Computed values

compound; symmetry; theory; net moment [μB/atom]
marcasite-type manganese diantimonide; Pnnm, no. 58; DFT-r2SCAN; 0.00
orthorhombic calcium cobalt aluminum carbide Ca2Co2AlC; Immm, no. 71; DFT-r2SCAN; 0.00